Calculated properties

## bare Mo(110), reaction MoOCl4 → MoOCl3* + Cl*, 1.12 nm² cell, gas at 10 Pa
transition-state theory on r²SCAN+rVV10 results
remark: this method missed its lab check on sticking probabilities; a lower, reacted state exists; an upper limit; no saddle was found
log10 of the reaction probability per collision (250 °C): 0.0

## amorphous WO3 with 4.1 × 10¹⁴ OH/cm² (model of W native oxide), reaction Mo(C6H6)2 → Mo(C6H6)* + C6H6, 1.46 nm² cell, gas at 10 Pa
transition-state theory on HSE06-D3(BJ)//r²SCAN+rVV10 results
remark: r2SCAN+rVV10 missed its lab check on sticking probabilities; a lower path may exist; a structure isn't fully relaxed; an upper limit; from a constrained structure, not a true saddle; its electronic state is in doubt; may be too low, as electrons probably enter the slab's coarsely sampled conduction band; one patch of a glass that a learned potential made; with estimated vibrations
log10 of the reaction probability per collision (250 °C): -5.7

## gas-phase reaction HCl + SiH(NH2)3 → H2 + SiCl(NH2)3, second reactant: a molecular model of a hydride on nitride; surface modeled: silicon nitride
transition-state theory with Eckart tunneling on ωB97M-V//ωB97X-D3(BJ) results
remark: not checked against measurements
log10 of the reaction probability per collision (100 °C, high-pressure limit): -17.0
log10 of the reaction probability per collision (200 °C, high-pressure limit): -14.3
log10 of the reaction probability per collision (300 °C, high-pressure limit): -12.6
log10 of the reaction probability per collision (400 °C, high-pressure limit): -11.3

## gas-phase abstraction Ir(MeCp)(chd) + OH → Ir(cyclo[C(CH2)CHCHCHCH])(chd) + H2O, chd: 1,3-cyclohexadiene
transition-state theory with Eckart tunneling on ωB97M-V//ωB97X-D3(BJ) results
remark: not checked against measurements
log10 of the reaction probability per collision (100 °C, high-pressure limit): -4.1
log10 of the reaction probability per collision (200 °C, high-pressure limit): -4.1
log10 of the reaction probability per collision (300 °C, high-pressure limit): -4.0
log10 of the reaction probability per collision (400 °C, high-pressure limit): -4.0

## TiN (100), bare, reaction [C2H5O]* + MoO2Cl2 → Cl* + [C2H5O]MoO2Cl at a full inhibitor layer of ethanol (bound by EtOH → C2H5O* + ½ H2; 6.7 per nm²), less one molecule per cell,, 1.78 nm² cell, gas at 10 Pa
transition-state theory on r²SCAN+rVV10 results
remark: not checked against measurements; no saddle was found; the products lie above the transition state; with estimated vibrations
log10 of the reaction probability per collision (400 °C): -0.3

## amorphous Al2O3 with 7.2 OH/nm², reaction [C3H4F3S]* + MoO2Cl2 → Cl* + [C3H4F3S]MoO2Cl at a full inhibitor layer of CF3C2H4SH (bound by CF3C2H4SH + OH* → C3H4SF3* + H2O; 2.7 per nm²), 1.11 nm² cell, gas at 10 Pa
transition-state theory on optB88-vdW//r²SCAN+rVV10 results
remark: not checked against measurements; no saddle was found; one patch of a glass that a learned potential made; the products lie above the transition state; the slab has a lower form; with estimated vibrations
log10 of the reaction probability per collision (400 °C): 0.0

## gas-phase protolysis MoH2Cp2 + HI → MoHCp2I + H2
transition-state theory with Eckart tunneling on ωB97M-V//ωB97X-D3(BJ) results
remark: this method missed its lab check on rates
log10 of the reaction probability per collision (100 °C, high-pressure limit): -13.9
log10 of the reaction probability per collision (200 °C, high-pressure limit): -11.7
log10 of the reaction probability per collision (300 °C, high-pressure limit): -10.2
log10 of the reaction probability per collision (400 °C, high-pressure limit): -9.2

## gas-phase protolysis Ir(C2H4)2Cp + N2H4 → Ir(NH2NH)(C2H4)2 + CpH
transition-state theory with Eckart tunneling on ωB97M-V//ωB97X-D3(BJ) results
remark: this method missed its lab check on rates
log10 of the reaction probability per collision (100 °C, high-pressure limit): -27.3
log10 of the reaction probability per collision (200 °C, high-pressure limit): -22.8
log10 of the reaction probability per collision (300 °C, high-pressure limit): -19.8
log10 of the reaction probability per collision (400 °C, high-pressure limit): -17.7

## Cu2O(100) with 5.6 bridging OH per nm² (a model of copper's native oxide), reaction [C4H9O3P]H* + MoCl5 → [C4H9O3P]MoCl4* + HCl at a full inhibitor layer of butylphosphonic acid (bound by BuPO3H2 + OH* → PC4H10O3* + H2O; 5.6 per nm²), 1.43 nm² cell, gas at 10 Pa
transition-state theory on rev-vdW-DF2//r²SCAN+rVV10 results
remark: not checked against measurements; from a constrained structure, not a true saddle; with estimated vibrations
log10 of the reaction probability per collision (400 °C): -37.5

## gas-phase reaction Zr(N(CH3)2)4 + Si(NH2)4 → Zr(NHSi(NH2)3)(N(CH3)2)3 + HN(CH3)2, second reactant: a molecular model of an amino group; surface modeled: silicon nitride
transition-state theory with Eckart tunneling on ωB97M-V//ωB97X-D3(BJ) results
remark: not checked against measurements; another of the model's groups binds in the highest saddle, which may lie too low; overstated, as the saddle lies below the reactants
log10 of the reaction probability per collision (100 °C, high-pressure limit): -4.1
log10 of the reaction probability per collision (200 °C, high-pressure limit): -4.7
log10 of the reaction probability per collision (300 °C, high-pressure limit): -5.1
log10 of the reaction probability per collision (400 °C, high-pressure limit): -5.3

## gas-phase ligand exchange Ru(Me-amd)2(CO)2 + Al(CH3)3 → Ru(Me-amd)(CH3)(CO)2 + Al(Me-amd)(CH3)2, Me-amd: N,N'-dimethylacetamidinate
transition-state theory with Eckart tunneling on ωB97M-V//ωB97X-D3(BJ) results
remark: not checked against measurements; overstated, as the saddle lies below the reactants
log10 of the reaction probability per collision (100 °C, high-pressure limit): -4.2
log10 of the reaction probability per collision (200 °C, high-pressure limit): -4.9
log10 of the reaction probability per collision (300 °C, high-pressure limit): -5.3
log10 of the reaction probability per collision (400 °C, high-pressure limit): -5.5

## amorphous Ta2O5 with 4.7 OH/nm², reaction O-H* + HfCp(NMe2)3 → O-Hf(C5H5)(NMe2)2* + HNMe2 (HfCp(NMe2)3 = (cyclopentadienyl)tris(dimethylamido)hafnium), 1.27 nm² cell, gas at 10 Pa
transition-state theory on HSE06-D3(BJ)//r²SCAN+rVV10 results
remark: r2SCAN+rVV10 missed its lab check on sticking probabilities; an upper limit; no saddle was found; one patch of a glass that a learned potential made; the slab has a lower form
log10 of the reaction probability per collision (250 °C): 0.0

## bare (110) face of tungsten, reaction MoCl5 → MoCl4* + Cl* at a full inhibitor layer of isopropanol (bound by iPrOH → C3H7O* + ½ H2; 4.0 per nm²), less one molecule per cell,, 1.48 nm² cell, gas at 10 Pa
transition-state theory on rev-vdW-DF2//r²SCAN+rVV10 results
remark: not checked against measurements; from a constrained structure, not a true saddle; the inhibitors move aside, over an unknown barrier; with estimated vibrations
log10 of the reaction probability per collision (400 °C): 0.0

## gas-phase abstraction Ru(C2H5)Cp(CO)2 + H → Ru(C2H4)Cp(CO)2 + H2
transition-state theory with Eckart tunneling on ωB97M-V//ωB97X-D3(BJ) results
remark: not checked against measurements
log10 of the reaction probability per collision (100 °C, high-pressure limit): -5.1
log10 of the reaction probability per collision (200 °C, high-pressure limit): -4.6
log10 of the reaction probability per collision (300 °C, high-pressure limit): -4.2
log10 of the reaction probability per collision (400 °C, high-pressure limit): -3.9

## amorphous HfO2 with 6.7 OH per nm², reaction O-H* + Ru(EtCp)2 → O-Ru(EtCp)* + EtCpH (Ru(EtCp)2 = bis(ethylcyclopentadienyl)ruthenium) at a full inhibitor layer of aniline (bound by aniline + OH* → C6H6N* + H2O; 4.2 per nm²), less one molecule per cell,, 1.19 nm² cell, gas at 10 Pa
transition-state theory on HSE06-D3(BJ)//r²SCAN+rVV10 results
remark: not checked against measurements; no saddle was found; one patch of a glass that a learned potential made; the products lie above the transition state; with estimated vibrations
log10 of the reaction probability per collision (250 °C): -16.2

## gas-phase reaction between RhCl(CO)2 and atomic H yielding Rh(CO)2 and HCl by abstraction
transition-state theory with Eckart tunneling on ωB97M-V//ωB97X-D3(BJ) results
remark: not checked against measurements; in ωB97M-V at 300 °C it's limited by collisions, so only an upper bound; part of the path wasn't followed, so the barrier may be higher; overstated, as the saddle lies below the reactants
log10 of the reaction probability per collision (100 °C, high-pressure limit): 0.0
log10 of the reaction probability per collision (200 °C, high-pressure limit): 0.0
log10 of the reaction probability per collision (300 °C, high-pressure limit): 0.0
log10 of the reaction probability per collision (400 °C, high-pressure limit): 0.0

## the gas-phase ligand exchange MoO2Br2 + Al(C2H5)3 → MoO2(C2H5)Br + Al(C2H5)2Br
transition-state theory with Eckart tunneling on ωB97M-V//ωB97X-D3(BJ) results
remark: not checked against measurements; overstated, as the saddle lies below the reactants
log10 of the reaction probability per collision (100 °C, high-pressure limit): -2.4
log10 of the reaction probability per collision (200 °C, high-pressure limit): -3.4
log10 of the reaction probability per collision (300 °C, high-pressure limit): -4.0
log10 of the reaction probability per collision (400 °C, high-pressure limit): -4.4

## a-SiO2 in the dried state (surface concentration of free OH: 1.4/nm²) with Si sites that are strained and exposed, reaction MoOCl4 → MoOCl3* + Cl*, 1.45 nm² cell, gas at 10 Pa
transition-state theory on ωB97M-V//r²SCAN+rVV10 results
remark: r2SCAN+rVV10 missed its lab check on sticking probabilities; a higher saddle may lie on the way; an upper limit; no saddle was found; one patch of a glass that a learned potential made; the slab has a lower form
log10 of the reaction probability per collision (250 °C): 0.0

## bare (0001) face of ruthenium, reaction Mo(cht)(CO)3 → C10H7MoO3* + H* (by C-H scission; Mo(cht)(CO)3 = tricarbonyl(cycloheptatriene)molybdenum), 1.01 nm² cell, gas at 10 Pa
transition-state theory on rev-vdW-DF2//r²SCAN+rVV10 results
remark: this method missed its lab check on sticking probabilities
log10 of the reaction probability per collision (250 °C): 0.0

## vapor-phase ligand metathesis of MoCl5 with Si2H6 giving MoHCl4 and SiH3SiH2Cl
transition-state theory with Eckart tunneling on ωB97M-V//ωB97X-D3(BJ) results
remark: not checked against measurements
log10 of the reaction probability per collision (100 °C, high-pressure limit): -12.1
log10 of the reaction probability per collision (200 °C, high-pressure limit): -10.7
log10 of the reaction probability per collision (300 °C, high-pressure limit): -9.8
log10 of the reaction probability per collision (400 °C, high-pressure limit): -9.1

## bare C54 TiSi2(001) surface, reaction RuCpEt(CO)2 → C9H9O2Ru* + H* (by C-H scission; RuCpEt(CO)2 = dicarbonyl(cyclopentadienyl)(ethyl)ruthenium), 1.57 nm² cell, gas at 10 Pa
transition-state theory on rev-vdW-DF2//r²SCAN+rVV10 results
remark: this method missed its lab check on sticking probabilities; the slab has a lower form; with estimated vibrations
log10 of the reaction probability per collision (250 °C): 0.0

## β-Si3N4(0001) with 6.0 OH/nm² and 6.0 NH/nm², reaction O-H* + HfCp(NMe2)3 → O-Hf(C5H5)(NMe2)2* + HNMe2 (HfCp(NMe2)3 = (cyclopentadienyl)tris(dimethylamido)hafnium), 1.50 nm² cell, gas at 10 Pa
transition-state theory on ωB97M-V//r²SCAN+rVV10 results
remark: r2SCAN+rVV10 missed its lab check on sticking probabilities; an upper limit; no saddle was found; the slab has a lower form
log10 of the reaction probability per collision (250 °C): 0.0

## bare (111) face of platinum, reaction Mo(PhEt)2 → C16H19Mo* + H* (by C-H scission; Mo(PhEt)2 = bis(ethylbenzene)molybdenum), 1.07 nm² cell, gas at 10 Pa
transition-state theory on optB88-vdW//r²SCAN+rVV10 results
remark: r2SCAN+rVV10 missed its lab check on sticking probabilities; a structure isn't fully relaxed; crowded by its periodic images; its electronic state is in doubt; with estimated vibrations
log10 of the reaction probability per collision (250 °C): 0.0

## gas-phase protolysis Ru(EtCp)2 + HCl → Ru(EtCp)Cl + EtCpH, EtCpH: 1-ethylcyclopentadiene
transition-state theory with Eckart tunneling on ωB97M-V//ωB97X-D3(BJ) results
remark: this method missed its lab check on rates
log10 of the reaction probability per collision (100 °C, high-pressure limit): -23.6
log10 of the reaction probability per collision (200 °C, high-pressure limit): -19.2
log10 of the reaction probability per collision (300 °C, high-pressure limit): -16.5
log10 of the reaction probability per collision (400 °C, high-pressure limit): -14.7